First-principles data

r²SCAN+rVV10 predicts that NdPdBi (space group F-43m) has an average Bader volume per Nd atom of 20.9 Å3, an average Bader volume per Pd atom of 23.3 Å3 and an average Bader volume per Bi atom of 33.9 Å3. r2SCAN gives Ca3CuAl4 (space group Pmmn) an average Bader volume per Ca atom of 16.1 Å3, an average Bader volume per Cu atom of 28.1 Å3 and an average Bader volume per Al atom of 29.3 Å3. r2SCAN predicts that CaY2MgAu4 (space group R-3m) has an average Bader volume per Ca atom of 12.9 Å3, an average Bader volume per Y atom of 15.2 Å3, an average Bader volume per Mg atom of 6.7 Å3 and an average Bader volume per Au atom of 30.9 Å3. r2SCAN predicts that TiTaPt6 (space group P4/mmm) has an average Bader volume per Ti atom of 9.1 Å3, an average Bader volume per Ta atom of 11.7 Å3 and an average Bader volume per Pt atom of 17.1 Å3. r2SCAN predicts that Ti4FeCo5 (space group P4/mmm) has an average Bader volume per Ti atom of 9.8 Å3, an average Bader volume per Fe atom of 11.8 Å3 and an average Bader volume per Co atom of 15.8 Å3. r2SCAN predicts that Na2LiGaAs2 (space group Cmce) has an average Bader volume per Na atom of 10.3 Å3, an average Bader volume per Li atom of 3.6 Å3, an average Bader volume per Ga atom of 17.0 Å3 and an average Bader volume per As atom of 41.1 Å3. r2SCAN gives Ti4Pd3Au2 (space group C2/m) an average Bader volume per Ti atom of 10.7 Å3, an average Bader volume per Pd atom of 18.8 Å3 and an average Bader volume per Au atom of 21.9 Å3. r2SCAN predicts that BaY2Si2S8 (space group Cc) has an average Bader volume per Ba atom of 26.9 Å3, an average Bader volume per Y atom of 15.3 Å3, an average Bader volume per Si atom of 5.4 Å3 and an average Bader volume per S atom of 30.3 Å3.